First-principles data

DFT-HSE06 run on Cs2TeCl4Br2 (I4/mmm), (100) surface, 15.1 Å thick film finished: calculated electronic band gap = 3.21 eV
DFT-HSE06 run on Fr2PtH2 (I4/mmm), (100) surface, 6.6 Å film finished: calculated electronic band gap = 0.00 eV
rVV10 run on PdSnSe3 (P21/m), sheet, 1 layer finished: calculated electronic band gap = 0.00 eV
sX-LDA run on TaPd2Cu (P4/mmm), (110) surface, 10.0 Å thick film finished: calculated electronic band gap = 0.00 eV
DFT-r2SCAN run on GaAl2P3 (P31m), (10-10) surface, 11.6 Å thick film finished: calculated electronic band gap = 2.06 eV
DFT-PBEsol run on Ti3AlO (Cmcm), (110) surface, 5.8 Å thick film finished: calculated electronic band gap = 0.00 eV
DFT-HSE06 run on CaMgGa2Al, (100) thin film, approx. thickness 11 Å, In instead of the outermost Al finished: calculated electronic band gap = 0.00 eV
DFT-r2SCAN run on Sc4IrCu2In (C2/m) finished: calculated electronic band gap = 0.00 eV
HSE03 run on Zr5NbB4C (C2/m) finished: calculated electronic band gap = 0.00 eV
DFT-HSE06 run on Au5Cu, (010) thin film, film thickness ca. 8 Å, Miller–Bravais indices {11-20} in the hexagonal parent, Ag substitution at the outermost Au positions finished: calculated electronic band gap = 0.00 eV
vdW-DF3-opt1 run on Au2Cu (P-62m), (10-10) surface, 6.5 Å thick film finished: calculated electronic band gap = 0.00 eV
r2SCAN+SOC run on Pt2Pd5 (C2/m), (001) surface, 6.1 Å thick film finished: calculated electronic band gap = 0.00 eV
vdW-DF3-opt1 run on Ir2Ni (I4/mmm), (001) surface, 21.6 Å thick film finished: calculated electronic band gap = 0.00 eV
r2SCAN+SOC run on Hf3TiBi2P2 (P3m1), (11-20) surface, 9.4 Å film finished: calculated electronic band gap = 0.00 eV
PBE0-1/3 run on Y3SbO6 (R-3) finished: calculated electronic band gap = 4.39 eV
GW (G0W0@r2SCAN) run on ordered Cs0.5Na0.5MgBi (P4mm) finished: calculated electronic band gap = 0.92 eV